Calculated properties

r2SCAN+rVV10 gives monoclinic rubidium lithium titanium selenide RbLiTiSe3 [C2/c] a formation energy of -1.41 eV per atom.
r2SCAN gives hexagonal CuCm3SnS7 [P6_3] a formation energy of -1.60 eV per atom.
r2SCAN+U predicts that Ba5Co5O13Cl [C2/m] has a formation energy of -2.03 eV per atom.
r2SCAN+rVV10 predicts that monoclinic sodium strontium plutonium selenide Na2SrPuSe4 [P2/m] has a formation energy of -1.72 eV per atom.
r2SCAN+U gives cubic chromium vanadium oxide CrV2O7 [Pa-3] a formation energy of -2.18 eV per atom.
r2SCAN gives Gd3ScO [Pm-3m] a formation energy of -1.17 eV per atom.
r2SCAN+U predicts that BaSr7Cu4Co4O24 [Cm] has a formation energy of -1.73 eV per atom.
r2SCAN predicts that Ca3Rh2Sb3 [Cmcm] has a formation energy of -0.95 eV per atom.
r2SCAN predicts that monoclinic lithium rhodium neptunium selenide Li3Rh2NpSe6 [C2/m] has a formation energy of -1.12 eV per atom.
r2SCAN+rVV10 predicts that orthorhombic Y2S2BrCl [Pmm2] has a formation energy of -2.42 eV per atom.
r2SCAN predicts that monoclinic intermetallic Ba2Pd3Al9 [C2/c] has a formation energy of -0.51 eV per atom.
r2SCAN+U+rVV10 predicts that Cs2RbVBr6 [Fm-3m] has a formation energy of -1.65 eV per atom.
r2SCAN gives CaTiF6 [C2/m] a formation energy of -3.91 eV per atom.
r2SCAN gives monoclinic strontium gold scandium sulfide SrAuScS3 [P2_1/m] a formation energy of -1.69 eV per atom.
r2SCAN gives tetragonal intermetallic Yb2Pt2Pb [P4/mbm] a formation energy of -0.99 eV per atom.
r2SCAN gives tetragonal scandium palladium germanide ScPd7Ge2 [I4/mmm] a formation energy of -0.65 eV per atom.
r2SCAN predicts that cubic lead mercury fluoride PbHg3F8 [Pm-3m] has a formation energy of -1.85 eV per atom.
r2SCAN+rVV10 predicts that orthorhombic sodium cerium zirconium sulfide NaCeZrS4 [Imma] has a formation energy of -1.92 eV per atom.
r2SCAN gives hexagonal titanium platinum antimonide Ti5PtSb3 [P6_3/mcm] a formation energy of -0.66 eV per atom.
r2SCAN+rVV10 gives monoclinic ordered Cs0.6Rb0.4Br [C2/m] a formation energy of -2.00 eV per atom.
r2SCAN+rVV10 predicts that monoclinic lithium americium bromide Li3AmBr6 [C2] has a formation energy of -1.75 eV per atom.
r2SCAN gives V2Co2Ni5 [P-1] a formation energy of -0.07 eV per atom.
r2SCAN+rVV10 predicts that Li2TlTmCl6 [R-3] has a formation energy of -2.16 eV per atom.
r2SCAN predicts that tetragonal cesium copper fluoride CsCuF3 [I4/mcm] has a formation energy of -2.35 eV per atom.
r2SCAN predicts that TmPt2Si2 [I4/mmm] has a formation energy of -1.07 eV per atom.
r2SCAN gives Hf3Se4 [P63/m] a formation energy of -1.38 eV per atom.
r2SCAN+rVV10 predicts that orthorhombic potassium silver sulfide KAgS [Pnma] has a formation energy of -0.77 eV per atom.
r2SCAN predicts that tetragonal intermetallic Fe2NbAl [P4/mmm] has a formation energy of -0.17 eV per atom.
r2SCAN+rVV10 gives rhombohedral potassium thallium dysprosium iodide K2TlDyI6 [R3] a formation energy of -1.44 eV per atom.
r2SCAN predicts that tetragonal intermetallic Mg5Zr [P4/mmm] has a formation energy of 0.01 eV per atom.
r2SCAN predicts that trigonal sodium silver technetium oxide NaAgTc2O8 [P-3m1] has a formation energy of -1.46 eV per atom.
r2SCAN predicts that orthorhombic scandium tungsten carbide Sc5W2C7 [Cmmm] has a formation energy of -0.58 eV per atom.